Formula; Case; Method; Remark; ¹⁷⁷Hf isotropic hyperfine parameter a_iso [MHz]; ¹⁷⁷Hf anisotropic hyperfine parameter b (A∥ = a + 2b) [MHz]
monoclinic hafnium oxide; silver in an interstitial position, charge +2, spin 1/2, about Ci symmetry, nucleus: Hf with 7 O at 2.04 to 2.22 Å, 2.99 Å from the atom with the most spin, mean of 2 alike; DD-PBE0 on HSE06 geometries; "hardly checked against measurements for such a metal; the isotropic part lacks core polarization"; -5.78; -0.26